We ran r²SCAN molecular dynamics on the recoil ejection of N from the surface of bare tetragonal W2N(001), of the β-Mo2N type (1.46 nm² slab at 0 K, outermost N launched along the outward normal, 5 bonds to substrate W) (remark: not checked against measurements) and found that its outward kinetic energy left to the N once it has escaped (estimated after a recoil of 8.519 eV) is 0.22 eV and its outward kinetic energy left to the N once it has escaped (estimated after a recoil of 11.73 eV) is 3.49 eV.